Within optB88-vdW//rev-vdW-DF2, the reaction 5 TiCpCl3(g) + 31/4 Si3H8(g) → Ti5Si3(s) + 5 cyclo[CH(SiH3)CHCHCHCH](g) + 15/2 SiCl2(g) + 8 H2(g) + 31/4 SiH4(g) (remark: this method missed its lab check, putting depositions too far uphill) is found to have an electronic reaction energy ΔEr of 15.64 eV, a Gibbs reaction energy at 200 °C, all gases at 1 bar each of 5.95 eV, a Gibbs reaction energy at 300 °C, all gases at 1 bar each of 4.16 eV and a Gibbs reaction energy at 400 °C, all gases at 1 bar each of 2.40 eV.

Within RPBE//rev-vdW-DF2, the surface reaction H2(a) → 2 H(a) on iridium (211) precovered with 2.2 MeCp per square nanometre (surface cell area 1.82 nm²) (remark: the barrier may be too high, as the path starts above the reactants' lowest state; the saddle is mainly another motion than the bond's breaking; the clean surface's value is doubtful; the clean surface's cell may differ in width) is found to have a change in transition-state energy from the clean surface, with both energies relative to the gas of 0.62 eV.

The nitrogen–tin complex (N_{Ge}–Sn_{Ge}) in Ge (spin state with total moment 1 μB for defect charge 0 and 0 μB for defect charge -1) was studied in DD-r²SCAN (remark: such values missed their lab check), where its energy released on relaxing charge state -1 from the equilibrium geometry of charge state 0 to its own equals 0.12 eV.

The band of the bend of OH bonded to three La (mixed with the bend of OH bonded to Hf and two La; the 3rd highest in wavenumber of 4 such; 6 modes per cell) at the reacting site before the step O-H* + O-HfCl3* → (O)2HfCl2* + HCl (earlier: HfCl4 binds at O-H and loses Cl as HCl) on hydroxylated hexagonal La2O3(0001), with 10.0 OH per nm² (1.2 nm² cell) was studied in PBEsol (remark: such values missed their lab check in r2SCAN+rVV10; one of several forms of this termination), where its intensity-weighted mean harmonic frequency equals 517 cm⁻¹.